Computed values

Task: estimate the DFT-LDA result for C₇H₇ClO₄ (#2) (remark: doubtful).
Answer: hole effective mass mh* harmonically averaged over directions 4.950 m_0

Task: estimate the MACE-MPA-0 (machine-learned potential) result for W₂CoNiAl₄ (#123).
Answer: VRH shear modulus G 65.76 GPa, Young's modulus (Voigt–Reuss–Hill average) 177.1 GPa, elastic stiffness constant C11 275.5 GPa, elastic stiffness constant C12 184.1 GPa, elastic stiffness constant C13 164.3 GPa and elastic stiffness constant C33 200.4 GPa

Task: estimate the r2SCAN meta-GGA result for NbRuAl (Amm2).
Answer: E_form -0.41 eV atom⁻¹

Task: estimate the r2SCAN+D3(BJ) result for C₆H₁₄Fe₂N₄O₄S₂ (#2) (remark: doubtful).
Answer: hole effective mass mh* harmonically averaged over directions 4.384 m_0

Q: What does MACE-MPA-0 (machine-learned potential) give for Mn₂FeSi (#123)?
A: The elastic stiffness constant C44 is 134.2 GPa, the Poisson's ratio (Hill) is 0.287, the longitudinal sound velocity vl (polycrystalline) is 5.617 km/s, the aggregate shear-wave velocity VS is 3.072 km/s and the ΘD (elastic) is 454.2 K.

Task: estimate the DFT (PBEsol) result for Pt₃HgIn₂ (#123) (under biaxial strain of +3% in the (001) plane).
Answer: atomic volume 17.4 Å^3/atom

Q: What does PET-MAD-S 1.6 (machine-learned potential) give for Cd₃HgSSe₃ (#156)?
A: The E_form is -0.63 eV atom⁻¹.

Q: What does HISS give for CoCuAuNi2 (P4mm) (-0.8% biaxial strain in the (001) plane)?
A: The average DOS within approximately ±0.2 eV of the Fermi level is 0.282 states/eV per atom, the spin polarization near the Fermi level is -28.74 % and the maximum spin magnetic moment on a single atom is 2.310 Bohr magnetons.

Task: estimate the DFT (PBEsol) result for FeN (I4/mmm).
Answer: average DOS within approximately ±0.4 eV of the Fermi level 1.145 states/eV per atom, VRH shear modulus G 86.05 GPa, Young's modulus (Voigt–Reuss–Hill average) 231.5 GPa, maximum spin magnetic moment on a single atom 1.999 Bohr magnetons, Poisson's ratio (Hill) 0.345 and longitudinal sound velocity vl (polycrystalline) 7.125 km/s

Q: What does TM give for Sn₂H₂Cl₄ (#14) (under 0.5 GPa pressure)?
A: The hole effective mass mh* harmonically averaged over directions is 2.006 m_0.

Task: estimate the HSE06 hybrid DFT result for Pt3PdCo4 (P4mm) (spins ferromagnetic).
Answer: average DOS within approximately ±0.2 eV of the Fermi level 0.374 states/eV per atom, spin polarization near the Fermi level -40.82 % and maximum spin magnetic moment on a single atom 2.378 Bohr magnetons

Task: estimate the r2SCAN+D3(BJ) result for C₂₆H₁₂S₈ (#2) (remark: doubtful).
Answer: electron effective mass 3.07 m_0